Computed values

crystal & system & functional & remark & result \\
\hline
β-Si3N4(0001) with 6.0 NH2 and 6.0 NH per nm², after adsorbing 0.7 HF per nm² & 1.50 nm² cell & r²SCAN+rVV10 & - & mean Bader charge (added H bonded to 1 N) 0.38 e; mean H-N bond length (added H bonded to 1 N) 1.015 Å \\
HF-treated Al$_2$O$_3$(1$\bar{1}$02) (alpha phase, bare before treatment, 12.3 molecules adsorbed per nm²) & surface unit cell of 1.22 nm² & r²SCAN+rVV10 & a rebuilt layer, which a real surface needn't reach & mean Bader charge (added F bonded to 1 Al) -0.87 e; mean F-Al bond length (added F bonded to 1 Al) 1.714 Å \\
initially clean bixbyite Y$_2$O$_3$(111) with 1.5 O atoms per nm² each replaced by 2 Br & surface unit cell of 1.94 nm² & r²SCAN+rVV10 & - & mean Bader charge (added Br bonded to 3 Y) -0.76 e; mean Br-Y bond length (added Br bonded to 3 Y) 2.984 Å \\
a rearranged form of fluorinated rutile TiO2(110), with terminal F and bridging F, after replacing 3.5 O per nm² by 2 F each & 1.15 nm² cell & r²SCAN+rVV10 & a rebuilt layer, which a real surface needn't reach; sensitive to the slab's thickness & mean Bader charge (added F bonded to 2 Ti, with at least one of those over 0.6 Å above it) -0.73 e; mean F-Ti bond length (added F bonded to 2 Ti, with at least one of those over 0.6 Å above it) 2.014 Å \\
I-covered Ru(0001) at a coverage of 4.0 I atoms/nm², starting from the clean surface & surface unit cell of 0.76 nm² & r²SCAN+rVV10 & - & mean Bader charge (added I bonded to 3 Ru, in an fcc hollow) -0.23 e; mean I-Ru bond length (added I bonded to 3 Ru, in an fcc hollow) 2.736 Å \\
monolayer-H-terminated 4H-SiC(000$\bar{1}$), one H per surface C atom, after adsorbing 3.1 HF per nm² & surface unit cell of 0.98 nm² & r²SCAN+rVV10 & a rebuilt layer, which a real surface needn't reach; on the hexagonally stacked one of this polytype's two terraces & mean Bader charge (added F bonded to 1 Si) -0.87 e; mean F-Si bond length (added F bonded to 1 Si) 1.584 Å \\